| crystal | space group | system | method | remark | result |
|---|---|---|---|---|---|
| tetragonal Au4BiPd5 | P4/mmm, tetragonal | - | DFT-PBEsol | - | density of electronic states g(E) within roughly 0.2 eV on either side of the Fermi level 0.453 states/eV per atom; elastic stiffness c11 168.7 GPa; elastic stiffness c12 174.7 GPa; elastic stiffness c13 144.3 GPa; elastic stiffness c33 217.7 GPa; elastic stiffness c44 69.70 GPa |
| hexagonal AuIn3Ni2Y3 | P-62m, hexagonal | (10-10) surface plane, slab thickness = 19.5 Å | DFT-PBEsol | doubtful | density of electronic states g(E) within roughly 0.2 eV on either side of the Fermi level 0.731 states/eV per atom |